Computed values

| compound | system | functional | remark | quadrupole coupling C_Q of ¹⁷O [MHz] | field-gradient asymmetry η |
|---|---|---|---|---|---|
| amorphous InGaZnO₄ generated with a cooling rate of 270 K/ps | O atom (bonded to 2 In and 2 Zn; 3.79 Å from the defect) at interstitial H (charge -1; as a hydroxyl; nearest metals Zn at 2.4 Å, Ga at 2.4 Å, Ga at 2.8 Å, Ga at 3.4 Å and Ga at 3.6 Å) | r2SCAN meta-GGA | such values missed their lab check; a learned potential made the glass; metals trap two of the electrons, and in HSE06 such forms are almost never as stable as charge +1; includes a lasting rearrangement of the glass | -2.56 | 0.21 |